MoNbRu2 (I4/mmm) by r2SCAN meta-GGA → density of electronic states g(E) within roughly 0.2 eV on either side of the Fermi level 1.158 states/eV per atom, average band velocity magnitude at E_F 4.534 10⁵ m/s
ordered WGe0.5Si1.5 (Cm) by WC (remark: doubtful: it includes the strain energy of another functional's geometry) → formation energy per atom -0.29 eV/atom